## tetragonal MoTa in P4mm
WC results
density of states within about 0.4 eV of the Fermi level: 0.690 states/eV per atom

## rhombohedral NOTi<sub>6</sub> in R-3, neutral Ti vacancy, 32-site supercell
r2SCAN+rVV10 results
density of states within about 0.4 eV of the Fermi level: 0.729 states/eV per atom

## tetragonal Ga<sub>2</sub>MgTi in P4/mmm, Sn substitutional on Mg, site fraction 1/8
LDA (VWN) results
density of states within about 0.4 eV of the Fermi level: 0.485 states/eV per atom

## Cu7Al in Fm-3m, neutral Cu-on-Al antisite, 32-atom cell
r²SCAN results
density of states within about 0.4 eV of the Fermi level: 0.283 states/eV per atom

## trigonal BFe<sub>6</sub>Ga<sub>2</sub> in P31m, neutral Fe vacancy (9-fold site), 27-site supercell
HSE06 results
density of states within about 0.4 eV of the Fermi level: 0.245 states/eV per atom
spin polarisation near the Fermi level: -47.94 %
net spin moment of the cell: 44.84 μB
largest spin moment on one atom: 2.985 μB

## orthorhombic C<sub>2</sub>TiV<sub>2</sub> in Immm, N substitutional on C, 12.5% N doping
HSE06 results
density of states within about 0.4 eV of the Fermi level: 0.285 states/eV per atom

## hexagonal AuBaGe in P6<sub>3</sub>/mmc, Rb substitutional on Ba, 12.5% Rb doping
LDA results
density of states within about 0.4 eV of the Fermi level: 0.687 states/eV per atom

## tetragonal Ga<sub>6</sub>MgZr in P4/mmm, neutral antisite Mg on the Ga sublattice (site 1 of 2), 32-site supercell
OFR2 results
density of states within about 0.4 eV of the Fermi level: 0.365 states/eV per atom

## monoclinic Ge<sub>3</sub>Si<sub>4</sub>Sn<sub>5</sub> in Pm
r2SCAN+SOC results
density of states within about 0.4 eV of the Fermi level: 0.078 states/eV per atom

## tetragonal NbSc<sub>2</sub>Si<sub>2</sub> in P4/mbm, Zr substitutional on Nb, site fraction 1/6
PBEsol results
density of states within about 0.4 eV of the Fermi level: 0.804 states/eV per atom

## orthorhombic Au<sub>2</sub>Ba<sub>5</sub>Rh in Pbam
r2SCAN+SOC results
density of states within about 0.4 eV of the Fermi level: 0.682 states/eV per atom

## Al4N2PAs in P3m1, neutral Li interstitial, 32-atom cell
PBEsol+D3(BJ)+SOC results
density of states within about 0.4 eV of the Fermi level: 0.134 states/eV per atom